Relaxed structures from a DFT study of an O vacancy near the interface of amorphous SiO2 on β-Ga2O3(010)

They can include metastable forms and reference structures, such as a clean host or a free molecule. Learned potentials proposed many of the starting structures, and made any amorphous part.

A periodic cell (Ga64O175Si40), relaxed in HSE06:
279
Lattice="12.2476 0 0 -2.7362 11.2917 0 0 0 24.9266" pbc="T T T"
O 1.204 3.099 0.118
O 9.937 2.73 0.428
O 8.756 5.137 0.37
Ga 6.718 5.083 0.55
Ga 9.764 6.746 0.496
O 7.606 10.51 0.518
Ga 0.208 4.535 0.583
Ga 4.098 0.889 0.689
O 6.112 1.355 0.831
O 5.237 4.173 0.805
O 4.588 7.034 0.803
O 8.397 8.082 0.792
O 3.994 9.621 0.812
O 1.117 6.085 0.908
O 0.532 8.748 0.941
O 2.201 0.67 1.034
Ga 5.572 10.403 0.986
Ga -2.179 11.237 1.026
Ga 2.872 6.408 1.234
O -1.52 6.824 2.067
O -0.737 4.137 2.178
Ga 0.397 7.456 2.219
Ga 2.898 9.55 2.227
O -2.256 9.811 2.211
O -0.015 1.196 2.324
Ga 4.438 3.832 2.329
O 6.91 5.9 2.293
Ga 7.08 1.551 2.415
O 3.764 2.124 2.391
O 7.823 3.238 2.389
Ga 9.736 3.418 2.395
Ga 5.651 7.22 2.411
O 6.326 8.945 2.372
O 1.773 10.957 2.36
O 8.344 0.207 2.507
Ga 1.872 1.771 2.489
O 3.148 5.143 2.528
O 2.418 7.723 2.51
Ga 8.253 9.09 2.504
Ga 0.259 4.316 3.748
O 9.227 4.834 3.747
Ga 9.864 6.577 3.715
Ga -1.111 9.944 3.74
Ga 11.214 0.903 3.796
O 10.005 2.275 3.834
Ga 7.22 4.584 3.774
O 0.847 6.068 3.849
O 0.009 8.512 3.79
O 3.936 9.651 3.844
O 2.254 0.407 3.908
Ga 4.283 0.688 3.89
O 6.097 1.32 3.929
O 1.507 2.979 3.858
O 5.395 3.999 3.912
O 4.708 6.944 3.935
O 8.595 7.901 3.87
Ga 5.758 10.222 3.941
O 7.805 10.45 3.881
Ga 2.85 6.34 4.022
O -0.718 4.059 5.29
O -1.48 6.736 5.31
O -2.07 9.721 5.334
O -0.071 1.098 5.357
Ga 7.104 1.456 5.449
Ga 1.758 1.716 5.365
O 3.737 1.991 5.397
O 7.734 3.2 5.357
Ga 9.7 3.45 5.359
Ga 4.372 3.756 5.439
O 6.991 5.71 5.359
Ga 5.752 7.057 5.449
Ga 0.343 7.366 5.365
O 2.323 7.638 5.42
O 6.322 8.844 5.379
Ga 8.335 9.114 5.399
Ga 2.95 9.4 5.364
O 1.713 10.752 5.403
O 8.302 0.07 5.456
O 3.13 5.119 5.467
O 9.95 2.204 6.815
O 1.512 2.884 6.846
Ga 0.296 4.252 6.808
O 9.203 4.728 6.821
Ga 9.75 6.504 6.833
O 8.557 7.897 6.848
O 2.259 0.361 6.919
Ga 4.231 0.614 6.932
Ga 11.173 0.856 6.874
O 6.046 1.209 6.933
Ga 7.2 4.488 6.872
O 0.874 6.004 6.897
O 0.086 8.479 6.929
O 3.913 9.555 6.929
Ga -1.092 9.875 6.905
Ga 5.77 10.118 6.907
O 7.806 10.398 6.884
O 5.348 3.916 6.994
Ga 2.882 6.269 6.997
O 4.749 6.852 6.97
Ga 1.736 1.69 8.309
O 7.715 3.075 8.331
Ga 9.724 3.325 8.322
O -0.693 3.95 8.315
O 8.252 0.029 8.409
O -0.048 0.97 8.396
O 7.069 5.668 8.396
O -1.522 6.621 8.391
O 2.302 7.588 8.442
O 6.285 8.803 8.386
Ga 8.302 9.081 8.357
O -2.091 9.62 8.439
Ga 7.007 1.367 8.486
O 3.71 1.986 8.498
O 3.117 5.077 8.485
Ga 5.79 6.989 8.508
Ga 0.314 7.237 8.456
Ga 2.901 9.353 8.467
O 1.682 10.735 8.495
Ga 4.41 3.774 8.624
O 10.077 2.083 9.816
O 9.3 4.554 9.76
O 8.485 7.781 9.76
Ga 5.744 10.111 9.829
O 1.385 2.719 9.852
Ga 0.26 4.162 9.85
Ga 7.348 4.346 9.883
O 0.866 5.884 9.93
Ga 9.694 6.378 9.891
O 7.765 10.344 9.851
O 2.216 0.142 10.036
Ga 4.139 0.682 9.987
Ga 11.235 0.715 9.957
O 5.971 1.19 10.009
Ga 2.853 6.29 9.998
O 4.755 6.862 10.001
O 3.875 9.602 9.999
Ga -1.175 9.679 10.046
O 5.502 4.105 10.084
O -0.158 8.189 10.07
O 7.842 3.06 11.217
Ga 1.696 1.573 11.311
Ga 9.71 3.161 11.289
O 3.458 5.04 11.347
O 2.333 7.561 11.345
Ga 8.062 8.686 11.306
O 8.145 0.094 11.445
O 3.54 1.833 11.442
O -0.681 3.825 11.43
Ga 5.288 5.718 11.359
O 7.235 5.684 11.412
O 6.242 9.082 11.432
Ga 6.965 1.522 11.545
O 9.772 9.574 11.502
O -0.02 0.793 11.645
Ga 3.005 9.221 11.622
O 9.843 6.197 11.694
Ga 0.536 7.154 11.672
O 1.516 10.346 11.868
Ga 3.397 3.489 12.189
Si 8.418 6.212 12.494
Si 5.571 10.135 12.512
O 1.597 3.136 12.562
Si -2.453 10.747 12.659
Si 0.266 4.125 12.777
O 0.585 5.666 12.769
O -0.139 8.462 12.76
O 9.82 2.258 12.861
O 8.086 7.735 12.865
O 5.888 1.508 12.969
O 4.161 9.584 12.982
Si 0.433 9.916 13.031
O -0.863 11.001 12.985
O 5.09 6.242 13.112
O 6.63 10.568 13.624
O 4.592 3.729 13.704
O 8.588 5.237 13.772
O -0.432 3.486 14.075
Si 5.732 2.523 14.161
Si 10.55 2.486 14.257
Si 4.57 5.367 14.313
Si 8.03 10.781 14.397
O 7.088 3.27 14.488
O 1.017 9.969 14.535
O 3.03 5.516 14.809
O 10.982 1.028 14.86
Si 8.326 4.18 14.961
O 9.57 3.228 15.3
O 5.121 1.819 15.449
O 5.574 5.42 15.547
O 1.343 7.496 15.625
O 7.889 9.802 15.679
Si 1.309 9.117 15.868
Si 2.391 6.33 16.072
O 7.974 4.913 16.347
O 7.163 7.363 16.352
O 5.297 9.201 16.41
O 2.76 9.559 16.424
Si 6.699 5.857 16.621
Si 6.879 8.92 16.608
O 3.677 7.108 16.692
Si 4.705 2.017 16.98
O 0.235 9.501 17.011
O 3.189 1.487 17.086
O 1.72 5.276 17.128
Si 3.929 8.666 17.076
O 4.778 3.574 17.422
O 5.67 1.189 17.975
O 6.185 5.608 18.14
O 7.086 9.201 18.164
O 0.915 1.918 18.352
O 10.629 2.127 18.379
O 8.93 10.986 18.411
Si 2.428 1.412 18.505
O 8.075 1.97 18.534
Si 0.08 9.703 18.608
Si 5.367 4.347 18.733
Si 1.194 5.501 18.667
O 3.818 8.67 18.702
O -0.414 5.398 18.77
Si 11.841 1.221 18.919
O 1.707 6.999 18.945
O -0.372 11.189 19.007
O -1.059 8.67 19.062
Si 6.607 1.744 19.175
Si 9.362 2.655 19.22
Si 7.936 9.999 19.241
O 9.49 4.258 19.313
O 1.454 9.487 19.428
O 3.211 2.36 19.54
O 6.198 3.26 19.594
Si 2.493 8.259 19.557
O 1.721 4.487 19.823
O 4.214 4.819 19.752
Si 10.637 5.262 19.852
O 9.892 6.659 20.066
O 8.752 8.947 20.119
Si 10.169 8.225 20.21
Si 3.092 3.779 20.321
O 7 10.839 20.255
O 6.488 0.739 20.423
O 11.754 1.13 20.551
O 9.378 2.109 20.745
O 2.806 7.889 21.081
Si 10.253 0.81 21.16
O -0.967 4.846 21.293
O -1.461 8.612 21.643
Si 5.775 0.411 21.845
O 4.254 0.937 21.837
O 3.281 3.422 21.885
O 3.275 10.145 22.193
Si 2.906 8.61 22.518
O 10.105 0.516 22.695
Si 11.104 4.21 22.749
Si 3.45 2.016 22.774
O -0.283 2.848 22.844
O 1.916 1.476 22.948
O 9.515 3.857 22.944
O 6.547 1.275 22.966
Si -1.887 8.714 23.177
O 4.089 7.742 23.256
O 1.539 8.455 23.37
O 8.821 9.3 23.372
Si 0.759 2.107 23.841
O 10.332 7.269 23.839
O -0.849 9.697 23.922
O -0.837 5.01 24.117
O 6.367 6.247 24.071
O 4.07 2.194 24.221
Si 5.297 7.416 24.243
O 6.229 8.79 24.299
Ga 10.198 0.954 24.42
Si 7.014 1.601 24.429
O 7.496 3.178 24.417
Si 0.715 9.424 24.434
O -0.15 0.875 24.501
Si 9.015 3.75 24.45
O 1.54 10.769 24.47
Si 7.799 9.104 24.578
O 8.337 0.673 24.758

A periodic cell (Ga128O351Si80, charge +2), relaxed in HSE06:
559
Lattice="9.5114 11.2917 0 -14.9839 11.2917 0 0 0 24.9266" pbc="T T T"
O 1.233 3.11 0.146
O -1.521 14.399 0.16
O -6.256 16.418 0.321
O -3.505 5.14 0.352
O -5.057 14.021 0.444
Ga -5.191 18.006 0.42
O -2.31 2.752 0.467
Ga -5.524 5.122 0.515
Ga -2.478 6.74 0.507
O -4.611 10.508 0.541
O 7.666 10.513 0.543
Ga -8.251 16.441 0.5
Ga 0.231 4.559 0.569
Ga -10.865 12.22 0.642
Ga -2.528 15.833 0.601
Ga 1.378 12.209 0.686
O -9.714 15.497 0.719
O -6.567 19.362 0.747
O -7.652 7.036 0.779
O 4.606 7.052 0.782
O -3.85 8.075 0.796
O -8.254 9.603 0.824
O 3.984 9.614 0.808
O -8.872 12.637 0.808
O 3.386 12.648 0.828
O 2.528 15.475 0.775
O 1.128 6.118 0.9
O -1.615 17.391 0.897
O 0.516 8.809 1.008
Ga -6.675 10.383 0.996
Ga 5.569 10.381 0.978
Ga -14.388 11.206 0.973
Ga -2.155 11.226 1.012
O -12.754 11.946 0.984
O -0.517 11.963 1.032
O -2.23 20.087 0.982
Ga 2.886 6.44 1.21
Ga 0.146 17.704 1.212
O -4.249 18.094 2.016
O -1.506 6.827 2.078
O -0.719 4.156 2.156
Ga 0.408 7.462 2.221
Ga -9.342 9.543 2.241
Ga 2.906 9.559 2.233
O -2.242 9.807 2.208
Ga -10.523 15.135 2.231
O -3.467 15.419 2.192
Ga -2.331 18.74 2.196
O -4.964 21.081 2.167
O 0.012 1.173 2.28
O -5.325 5.916 2.27
O -2.73 12.477 2.322
O -11.202 13.434 2.303
Ga 1.726 15.128 2.294
O -8.056 17.207 2.264
Ga -2.492 3.426 2.383
Ga -6.593 7.227 2.389
Ga 5.665 7.228 2.392
O -5.912 8.948 2.378
O 6.345 8.948 2.35
O -10.457 10.952 2.373
O 1.795 10.969 2.368
Ga -7.914 12.828 2.406
Ga 4.364 12.843 2.404
Ga -13.094 13.085 2.396
O 1.044 13.426 2.381
O -7.153 14.509 2.38
O 5.106 14.531 2.388
Ga -5.241 14.68 2.387
O 3.185 5.163 2.491
O -9.821 7.712 2.506
O 2.44 7.731 2.513
Ga -3.982 9.088 2.502
O -6.646 11.488 2.517
O 5.628 11.496 2.495
Ga -0.851 13.071 2.474
O 0.429 16.432 2.499
Ga -6.706 20.373 2.455
Ga -1.006 0.892 3.747
Ga 0.29 4.326 3.701
Ga -5.006 4.597 3.731
O -2.999 4.836 3.737
Ga -2.36 6.58 3.727
Ga -1.087 9.947 3.716
Ga -7.746 15.876 3.721
O -5.753 16.107 3.732
Ga -5.109 17.848 3.664
Ga -3.812 21.227 3.665
O -2.211 2.267 3.808
O 1.533 2.986 3.781
O 0.885 6.073 3.847
O 0.038 8.518 3.798
O 3.976 9.652 3.839
O -12.706 11.692 3.849
Ga -3.745 12.18 3.79
O -4.966 13.543 3.831
O -9.562 15.291 3.821
Ga -2.472 15.588 3.757
O -6.376 19.176 3.827
O -2.707 19.783 3.776
O -7.522 6.94 3.92
O 4.744 6.952 3.929
O -3.635 7.897 3.873
O -8.299 9.638 3.862
Ga -6.478 10.221 3.949
Ga 5.794 10.228 3.917
O -4.431 10.443 3.889
O 7.836 10.438 3.857
O -0.455 11.697 3.905
Ga -10.686 11.956 3.895
Ga 1.574 11.982 3.89
O -8.88 12.601 3.941
O 3.391 12.614 3.927
O -1.211 14.265 3.861
O 2.691 15.29 3.876
O -1.869 17.335 3.853
Ga 2.886 6.351 3.996
Ga 0.136 17.617 3.996
O -0.702 4.071 5.234
O -0.032 1.087 5.307
Ga -2.52 3.445 5.322
O -5.224 5.711 5.329
O -1.437 6.737 5.318
Ga 0.386 7.38 5.346
O -2.049 9.714 5.315
Ga -13.195 13.007 5.258
Ga -0.946 12.994 5.349
O -11.235 13.281 5.322
Ga -10.595 15.038 5.322
O -3.457 15.325 5.296
O -7.97 16.98 5.34
O -4.205 18.003 5.27
Ga -2.374 18.626 5.329
Ga -6.613 20.383 5.345
O -4.778 20.988 5.264
O 3.178 5.132 5.443
Ga -6.465 7.054 5.422
Ga 5.801 7.056 5.43
O -9.9 7.609 5.423
O 2.372 7.642 5.421
O -5.9 8.84 5.392
O 6.367 8.846 5.378
Ga -3.891 9.103 5.395
Ga -9.282 9.378 5.376
Ga 3.004 9.402 5.363
O -10.528 10.728 5.441
O 1.76 10.744 5.405
O 5.621 11.371 5.438
O -2.782 12.38 5.354
Ga 4.41 12.75 5.432
O 1.039 13.272 5.391
O -7.238 14.456 5.362
O 5.042 14.488 5.353
Ga -5.283 14.701 5.351
Ga 1.684 15.033 5.403
O 0.439 16.39 5.436
O -6.676 11.347 5.48
Ga -7.888 12.723 5.471
O 1.537 2.939 6.706
Ga 0.309 4.292 6.732
Ga -1.014 0.852 6.828
O -2.239 2.196 6.788
Ga -5.002 4.496 6.83
O -3.003 4.732 6.806
Ga -2.44 6.507 6.848
O -5.02 13.47 6.822
O -1.194 14.141 6.846
Ga -2.435 15.476 6.807
Ga -7.765 15.743 6.835
O -5.79 15.992 6.825
Ga -5.217 17.759 6.787
O -6.428 19.144 6.808
Ga -3.753 21.146 6.786
O 0.931 6.013 6.901
O -3.647 7.888 6.854
O 0.137 8.482 6.917
O -8.312 9.54 6.944
O 3.992 9.553 6.925
Ga -1.056 9.864 6.863
Ga -6.45 10.109 6.922
Ga 5.828 10.138 6.877
O -4.417 10.386 6.895
O 7.855 10.395 6.879
O -12.707 11.634 6.866
O -0.428 11.63 6.909
Ga 1.549 11.897 6.922
Ga -3.783 12.133 6.865
O 3.374 12.476 6.927
O -9.605 15.172 6.879
O -1.827 17.223 6.88
O -2.628 19.71 6.921
Ga 2.939 6.285 6.973
O -7.452 6.845 6.955
O 4.808 6.866 6.965
Ga -10.753 11.873 6.977
O -8.937 12.454 6.975
O 2.676 15.186 6.953
Ga 0.206 17.526 6.954
O -0.681 3.982 8.239
Ga -13.211 13.106 8.155
O 0.062 0.991 8.343
Ga -2.497 3.334 8.273
Ga -0.944 12.928 8.294
O -7.269 14.324 8.345
O 5.036 14.355 8.323
Ga -5.27 14.581 8.327
O -3.43 15.205 8.323
Ga -6.657 20.339 8.287
O -4.818 20.904 8.291
O -5.128 5.656 8.377
O -1.46 6.635 8.419
Ga 0.403 7.26 8.431
O -9.906 7.529 8.422
O 2.39 7.583 8.432
O -5.914 8.788 8.403
O 6.376 8.799 8.433
Ga -3.901 9.077 8.352
O -2.047 9.615 8.406
O 5.608 11.323 8.407
O -2.759 12.261 8.39
O -11.314 13.218 8.358
Ga -10.583 14.952 8.43
O 0.47 16.329 8.431
O -7.975 16.896 8.441
O -4.249 17.868 8.351
Ga -2.353 18.353 8.399
O 3.242 5.085 8.474
Ga -6.41 6.97 8.49
Ga 5.805 6.995 8.511
Ga -9.299 9.286 8.474
Ga 2.982 9.345 8.461
O 1.762 10.719 8.49
O -6.705 11.3 8.458
Ga -7.983 12.615 8.532
Ga 4.339 12.649 8.469
O 1.048 13.247 8.464
O -10.57 10.642 8.585
Ga 1.751 15.025 8.581
O 1.454 2.926 9.663
O -2.904 4.553 9.728
O -5.711 15.837 9.743
O -2.071 2.113 9.798
Ga 0.213 4.286 9.774
O -3.726 7.798 9.779
Ga -6.423 10.07 9.849
Ga 5.821 10.139 9.832
O -1.272 13.972 9.823
Ga -2.431 15.366 9.834
O -6.294 19.158 9.788
Ga -3.98 20.535 9.823
Ga -0.89 0.776 9.9
Ga -4.86 4.335 9.858
O 0.98 5.917 9.931
Ga -2.544 6.38 9.888
O -4.435 10.349 9.862
O 7.874 10.39 9.918
Ga -3.725 12.026 9.94
O -4.912 13.376 9.86
O -9.486 14.982 9.934
Ga -7.682 15.623 9.873
O -1.752 17.045 9.891
Ga 0.186 17.494 9.94
Ga -5.236 17.618 9.892
Ga 2.961 6.219 10.019
O -7.441 6.844 9.989
O 4.802 6.952 10.03
O -0.024 8.237 10.028
O -8.276 9.543 9.989
O 3.962 9.621 9.998
Ga -1.087 9.689 9.97
O -0.439 11.439 9.983
Ga 1.493 11.967 9.961
O 3.324 12.471 10.004
O -8.983 12.341 10.09
O 2.816 15.362 10.058
O -2.903 19.172 10.071
Ga -10.755 11.595 10.233
O -12.695 10.904 10.348
O -11.47 13.105 11.204
O -7.134 14.411 11.235
O 5.177 14.366 11.226
Ga 1.77 2.333 11.344
Ga -2.473 3.202 11.256
O -9.844 7.494 11.282
Ga -4.099 8.712 11.34
Ga -0.934 12.855 11.285
Ga -5.249 14.51 11.31
O 0.784 16.306 11.332
Ga -6.793 20.146 11.295
O 0.374 0.979 11.432
O -0.627 3.9 11.4
O 3.82 5.019 11.413
Ga -6.92 5.704 11.355
O -5.001 5.67 11.388
O 2.441 7.53 11.37
O -2.355 9.582 11.426
O 0.908 13.131 11.403
O -3.366 15.083 11.427
O -5.034 20.919 11.422
O 6.318 9.122 11.471
O -5.908 9.185 11.522
O 5.489 11.429 11.485
Ga -10.453 14.631 11.515
O -7.884 17.048 11.478
Ga 0.598 7.268 11.643
Ga -9.065 9.076 11.6
Ga 3.071 9.222 11.599
O -6.871 11.414 11.636
O -2.693 12.106 11.589
Ga -7.958 12.846 11.561
Ga 4.269 12.847 11.55
O -2.409 6.139 11.687
Si -13.675 10.956 11.68
O -5.216 17.359 11.71
Ga -9.706 17.534 11.658
Ga -2.09 18.354 11.682
O -10.467 10.382 11.861
O 1.656 10.412 11.852
Ga 0.742 14.764 12.182
Si -3.83 6.187 12.481
Si 5.588 10.163 12.509
Si -2.265 10.787 12.512
O -1.063 14.404 12.533
Si -6.62 17.567 12.502
O 1.677 3.557 12.596
Si -6.664 10.133 12.644
O -0.069 8.61 12.691
O -9.307 13.489 12.683
O -2.639 19.781 12.689
O -2.295 2.237 12.813
Si 0.273 4.331 12.783
O 0.375 5.895 12.812
O -0.714 11.149 12.843
Si -2.409 15.354 12.777
O -2.122 16.907 12.794
O -6.81 19.129 12.805
O -4.128 7.711 12.855
O -5.206 13.67 12.926
O -8.044 9.449 13.033
O 4.193 9.618 12.987
Si 0.545 10.03 13.003
O -12.795 11.026 13.003
O 3.223 12.804 12.997
O -7.149 6.241 13.107
Si -11.561 9.907 13.054
O 4.928 6.743 13.339
O 6.615 10.573 13.721
O 1.906 15.022 13.707
O -3.712 5.193 13.752
O -3.189 10.481 13.753
O -10.211 15.434 13.808
O -6.599 16.682 13.842
O -5.79 10.587 13.888
O -0.418 3.607 14.066
O -3.076 14.684 14.073
Si -1.652 2.6 14.214
Si 2.997 13.794 14.203
Si -9.288 14.156 14.192
Si -4.464 13.88 14.326
Si 1.868 16.663 14.325
Si 4.492 5.656 14.429
O -10.997 9.923 14.549
O 1.003 10.067 14.549
O -7.795 14.503 14.604
O 4.351 14.505 14.617
Si -4.446 10.88 14.719
O 0.337 16.785 14.845
O -1.277 1.094 14.914
O 2.936 5.657 14.875
Si 7.454 11.037 14.939
Si -3.941 4.192 14.989
Si -6.68 15.599 15.031
O -4.257 12.44 15.056
O -2.676 3.236 15.268
O -9.942 13.223 15.31
O -5.317 14.824 15.315
O 2.307 13.077 15.444
O -6.619 5.436 15.54
O 1.192 7.575 15.645
O -1.355 18.736 15.636
O -9.469 17.061 15.661
Si -10.894 9.054 15.91
Si 1.18 9.19 15.898
O -4.509 9.93 16.001
Si 2.205 6.388 16.124
O 7.533 10.05 16.127
Si -0.329 17.563 16.12
O -4.233 4.952 16.368
O -5.09 7.386 16.43
O -7.09 16.302 16.412
O 2.613 9.608 16.522
O 5.111 9.146 16.581
O -6.995 9.169 16.646
O -9.507 9.491 16.594
Si -5.531 5.866 16.657
O -7.776 18.785 16.668
O -8.577 7.036 16.799
Si -5.423 8.899 16.845
Si -8.324 17.266 16.76
O 3.445 7.13 16.858
Si -10.345 13.368 16.874
Si 6.639 8.942 16.99
O -12.059 9.446 16.954
O 0.082 9.569 17.016
O -11.864 12.842 16.98
Si 1.889 13.292 16.981
O 1.508 5.303 17.12
O 0.368 12.778 17.096
O -1.043 16.506 17.141
Si 3.709 8.673 17.23
Si -8.357 8.582 17.251
O -10.24 14.924 17.333
O 1.996 14.854 17.399
O -9.388 12.522 17.867
O 2.86 12.461 17.971
O 0.806 1.839 18.243
O -6.077 5.571 18.15
O -8.868 16.924 18.242
O -1.931 13.211 18.344
O -1.709 2.155 18.37
O -5.179 9.044 18.412
Si -12.636 12.702 18.393
O -4.469 13.423 18.388
O 6.747 9.287 18.523
O -3.444 10.98 18.497
O 8.743 10.974 18.532
Si -0.413 12.715 18.509
O -7.021 13.344 18.509
O 5.264 13.261 18.514
Si -12.231 9.678 18.553
Si -0.08 9.719 18.624
Si 1.026 5.494 18.678
Si -9.737 15.646 18.717
Si 2.575 15.62 18.724
Si -1.61 16.743 18.668
O -0.58 5.424 18.773
O 3.634 8.698 18.844
O -3.216 16.624 18.752
Si -0.507 1.238 18.928
O -8.5 8.569 18.865
O -12.645 11.187 18.884
Si -3.253 12.528 18.939
O -1.145 18.259 18.93
O 1.55 6.975 19.003
O -1.23 8.685 19.047
O -0.498 11.209 19.033
O -3.913 19.997 19
Si -8.489 13.046 19.12
Si -2.98 2.684 19.216
Si 3.8 13.016 19.171
Si -5.727 13.974 19.233
O -2.884 4.288 19.328
O -10.896 9.436 19.428
Si -4.378 9.997 19.403
O -5.563 15.573 19.359
O 1.261 9.458 19.483
Si 7.812 10.015 19.468
O -11.895 13.649 19.455
O 0.391 13.652 19.537
Si -9.886 8.19 19.626
O -8.967 14.527 19.588
O 3.38 14.524 19.599
O 4.043 4.823 19.672
Si 2.296 8.235 19.654
O 1.413 16.107 19.722
O 1.558 4.437 19.792
Si -1.747 5.298 19.883
O -1.078 15.769 19.851
Si -4.382 16.546 19.875
O -2.49 6.694 20.126
O -5.081 17.963 20.1
Si -4.846 19.532 20.212
O -6.303 20.185 20.177
Si 2.956 3.759 20.263
Si -2.143 8.248 20.288
O -5.353 10.863 20.349
O -8.574 12.007 20.344
Si 0.303 15.069 20.324
O -3.514 9.057 20.36
O 3.72 12.005 20.412
O 6.983 10.858 20.543
O -0.551 1.249 20.559
O -3.338 12.494 20.572
O 6.549 13.442 20.739
O -5.746 13.414 20.752
O -9.639 7.783 21.15
O 2.617 7.832 21.163
Si -4.828 12.159 21.197
O -1.042 4.888 21.297
Si 7.489 12.233 21.25
O -3.71 16.154 21.31
O -4.186 19.989 21.61
O -1.398 8.587 21.676
Si -9.245 11.669 21.789
Si 3.017 11.684 21.842
O -10.751 12.235 21.793
O 1.511 12.249 21.838
O -11.779 14.697 21.819
O 0.53 14.724 21.884
O -9.062 10.094 22.095
O 3.206 10.117 22.162
Si -9.405 8.58 22.53
Si 2.849 8.599 22.559
O -4.91 11.896 22.737
Si -11.547 13.314 22.729
O -0.199 2.934 22.837
Si -1.135 4.244 22.758
O 7.38 12.057 22.791
Si 0.715 13.325 22.779
Si -3.871 15.53 22.773
O -8.43 12.459 22.939
O -2.971 14.199 22.876
O -5.448 15.135 22.943
O -2.708 3.841 22.958
O 3.826 12.504 22.97
O -13.064 12.753 22.96
O -0.812 12.776 22.974
Si -4.629 20.043 23.146
O -8.161 7.77 23.233
O 4.092 7.772 23.238
Si -1.867 8.725 23.2
O -6.17 20.635 23.342
O -10.729 8.437 23.447
O -3.412 9.307 23.381
O 1.531 8.441 23.478
Si 0.783 2.134 23.845
O -4.677 18.577 23.758
O -1.896 7.286 23.867
Si -1.962 13.416 23.867
O -3.606 21.002 23.949
O -5.876 6.28 24.036
O -0.856 9.724 23.966
O -8.59 17.616 24.033
O -0.845 5.038 24.135
Si -6.952 7.443 24.22
Si 5.302 7.468 24.226
O -10.891 13.511 24.159
O 1.349 13.51 24.218
O -3.609 16.331 24.163
O -6.015 8.815 24.31
O 6.226 8.855 24.314
Si -7.966 12.841 24.394
Si 4.294 12.867 24.424
O -7.483 14.41 24.354
O 4.773 14.44 24.394
Si -5.987 15.011 24.433
O -0.13 0.91 24.505
Si -3.236 3.743 24.451
Si -11.548 9.445 24.466
Si 0.706 9.453 24.489
O -10.702 10.778 24.459
O 1.546 10.789 24.479
Ga -4.778 12.246 24.47
O -2.878 12.184 24.512
Ga 7.486 12.279 24.537
Si -4.436 9.108 24.585
Si -7.167 20.415 24.565
O -6.644 11.932 24.776
O 5.616 11.948 24.789
